First-principles data

crystal & case & theory & remark & difference in gas-referenced transition-state energy between the covered and clean surfaces (covered − clean) [eV] \\
\hline
the reaction Ir(EtCp)(chd)* → Ir(cyclo[C(CHCH3)CHCHCHCH])(chd)* + H* on Ir(211) precovered with 5.5 H per nm² & 1.82 nm² cell, chd: 1,3-cyclohexadiene & rev-vdW-DF2 & this method missed its lab check on clean surfaces' barriers; the clean surface's value is doubtful & 1.83 \\
CH₃CH(CH₃)OH(ads) → CH₃CH(CH₂)OH(ads) + H(ads) on Ru(0001) with 1.3 nm⁻² of preadsorbed hexafluoroacetylacetonate & 1.59 nm² cell, hfac: hexafluoroacetylacetonate & rev-vdW-DF2 & this method missed its lab check on clean surfaces' barriers; the clean surface's cell may differ in width & -0.51 \\